Simulation summary

- Ge (#96), biaxial ε_∥ = +1%, (001) plane: r2SCANh theoretical energy band gap 1.03 eV
- Li2CaMgBr6 (R3), on the lattice of Li2CaMgCl6: DD-RSH-CAM theoretical energy band gap 7.23 eV
- ZnMg3CsPAs2 (#25), biaxial ε_∥ = -1%, (010) plane: DFT-LDA theoretical energy band gap 0.95 eV
- ZnSe (P42/mnm), +1.5% biaxial strain in the (100) plane, other dimensions held: HSE theoretical energy band gap 2.30 eV; vs experimental value: unstrained ZnSe (zincblende, F-43m): band gap 2.67 eV